| crystal | symmetry | method | phonon-limited resistivity at 300 K along the best direction in r2SCAN [μΩ cm] | ratio of the highest to the lowest resistivity by direction in r2SCAN | phonon-limited resistivity at 77 K by Ziman's formula in r2SCAN [μΩ cm] | rise of the phonon-limited resistivity with temperature at 300 K in r2SCAN [% per K] | Drude lifetime of the electrons at 300 K in r2SCAN [fs] | plasma energy in r2SCAN [eV] |
|---|---|---|---|---|---|---|---|---|
| As1 Li2 Rh1 | F4̄3m | DFT-r2SCAN | 40.06 | 1.00 | 8.52 | 0.348 | 3.0 | 6.35 |